Calculated properties

GLLB-SC gives orthorhombic Sr2Si [Pnma] a computed bandgap Eg from the GLLB-SC potential of 1.31 eV.